First-principles data

When tetragonal BaSrAs (I4/mmm) is calculated with optB88-vdW (remark: doubtful: it includes the strain energy of another functional's geometry), the ΔEf is -0.94 eV per atom.

When GaAl4B3As8 (Cm) is calculated with PBEsol, the ΔEf is -0.07 eV per atom.

We ran PBEsol on cubic Au3Co (Pm-3m) (remark: not the ground state) and found that its ΔEf is 0.25 eV per atom.

When AuAg2SnBi (P3m1) is calculated with PBEsol, the ΔEf is 0.14 eV per atom.